First-principles data

Al2SSe2 (I41md) / PBE0 / theoretical energy gap: 4.3 eV
Co1 Li1 Sn1 Ti1 (F-43m) / PET-OMat-S (machine-learned potential) (remark: without LO-TO splitting) / highest optical phonon frequency at Γ: 434 cm^-1
Al4 In1 Rh1 Sc1 (P4/mmm) / DFT (PBEsol) (remark: without LO-TO splitting) / highest optical phonon frequency at Γ: 362 cm^-1
Al3 Au1 In2 Se8 (P-4), on the lattice of AgAl3In2Se8 / GW (G0W0 from HSE06) / theoretical lowest direct bandgap: 1.961 eV / median optical transition energy: 6.431 eV